OH-terminated amorphous Al₂O₃ (7.2 OH nm⁻²), reaction acetone → acetone* (bound by its C and its O, with one of the surface's OH pulled off it and onto the C in the product's settled form), supercell area 1.11 nm², p_gas = 10 Pa by transition-state theory on rev-vdW-DF2//r2SCAN+rVV10 (remark: this method missed its lab check on sticking probabilities; a lower path may exist; includes a surface proton's move; one patch of a glass that a learned potential made; the product can fall back, so it assumes a further step that takes 1 s; the slab has a lower form) => log10 of the net turnover frequency in s⁻¹ at 150 °C, neglecting competing reactions -8.6, log10 of the net turnover frequency in s⁻¹ at 250 °C, neglecting competing reactions -9.9, log10 of the net turnover frequency in s⁻¹ at 350 °C, neglecting competing reactions -10.8, log10 of the net turnover frequency in s⁻¹ at 450 °C, neglecting competing reactions -11.4
OH-terminated a-MoO₃ (4.1 OH/nm²) as a model for molybdenum native oxide, reaction C4H10O3P* + H2O → BuPO3H2 + OH* at a full inhibitor layer of butylphosphonic acid (bound by BuPO3H2 + OH* → PC4H10O3* + H2O; 3.4 per nm²), in-plane cell area 1.46 nm² by rev-vdW-DF2//r2SCAN+rVV10 (remark: r2SCAN+rVV10 missed its lab check on layers' densities and losses; from a constrained structure, not a true saddle; one patch of a glass that a learned potential made) => Ea from the adsorbed state 1.26 eV, ETS relative to the separated reactants 0.84 eV
H-capped germanium (100)-(2×1) surface, one H on each atom of the dimers, reaction Ge-H* + MoF6 → Ge-F* + MoHF5, supercell area 1.28 nm², p_gas = 10 Pa by transition-state theory on optB88-vdW//r2SCAN+rVV10 (remark: not checked against measurements) => Ea for desorption of the gaseous product (Arrhenius, 250 °C) 0.70 eV, log10(k_des/s⁻¹) of the gaseous product at 250 °C 10.6
Cu2O(100) with 5.6 bridging OH per nm² (a model of copper's native oxide), carrying the product of O-H* + Ru(acac)2(CO)2 → O-Ru(acac)(CO)2* + Hacac, reaction Ru(acac)(CO)2* + H2 → RuH(CO)2* + Hacac, in-plane cell area 1.43 nm² by r2SCAN+rVV10 (remark: the precursor's own reaction is doubtful; the reference surface relaxed to a lower form; the surface rearranged as it relaxed) => H–O separation at the saddle point for the bond that forms 1.23 Å, Ru–H separation at the saddle point for the bond that forms 1.70 Å, H-H distance at the transition state, for a bond that the reaction breaks 1.17 Å, Ru-O interatomic distance at the TS geometry (shorter of two bonds broken in the reaction) 2.11 Å, longer of the two scissile Ru–O bond lengths in the TS geometry 2.12 Å, lower bound for the imaginary normal-mode frequency of the first-order saddle point 1494 cm⁻¹
clean copper (111) surface, (1-ethyl-1,4-cyclohexadiene)(ethylbenzene)ruthenium adsorbed on a full inhibitor layer of 3-hexyne (bound by hexyne → C6H9* + ½ H2; 2.7 per nm²), in-plane cell area 1.48 nm² by transition-state theory on r2SCAN+rVV10 (remark: not checked against measurements; with estimated vibrations) => log10[k_des,mol (s⁻¹)] at 150 °C 11.8
clean tungsten (110) surface, reaction Mo(MeCp)(CO)2(NO) → O* + C8H7MoNO2* (Mo(MeCp)(CO)2(NO) = dicarbonyl(methylcyclopentadienyl)(nitrosyl)molybdenum) at a full inhibitor layer of aniline (bound by aniline → C6H6N* + ½ H2; 2.7 per nm²), less one molecule per cell,, supercell area 1.48 nm², p_gas = 10 Pa by transition-state theory on r2SCAN+rVV10 (remark: not checked against measurements; an upper limit; with estimated vibrations) => log10 of the reaction probability at 250 °C 0.0
amorphous Si3N4 with 4.3 NH2 and 4.3 NH per nm², carrying the product of N-H* + Ru(acac)3 → N-Ru(acac)2* + Hacac, reaction Ru(acac)2* + H2 → RuH(acac)* + Hacac, in-plane cell area 2.33 nm² by optB88-vdW//r2SCAN+rVV10 (remark: not checked against measurements; its edge-sharing tetrahedra may be unusually reactive; one patch of a glass that a learned potential made; the slab has a lower form) => reaction energy to the adsorbed products, relative to the separated reactants 0.81 eV, reaction energy from the separated reactants to the separated products 2.02 eV, byproduct desorption energy, E_des 1.21 eV
TiN(111), with a full layer of F in the places of the next N, reaction F* + Hf(NMe2)4 → NMe2* + HfF(NMe2)3 (Hf(NMe2)4 = tetrakis(dimethylamido)hafnium), 0.93 nm² cell, gas at 10 Pa by transition-state theory on optB88-vdW//r2SCAN+rVV10 (remark: r2SCAN+rVV10 missed its lab check on sticking probabilities; crowded by its periodic images; the product isn't quite the equation's; the saddle may be that of another motion) => log10 of the net turnover frequency in s⁻¹ at 150 °C, neglecting competing reactions -15.9, log10 of the net turnover frequency in s⁻¹ at 250 °C, neglecting competing reactions -13.9, log10 of the net turnover frequency in s⁻¹ at 350 °C, neglecting competing reactions -12.5, log10 of the net turnover frequency in s⁻¹ at 450 °C, neglecting competing reactions -11.5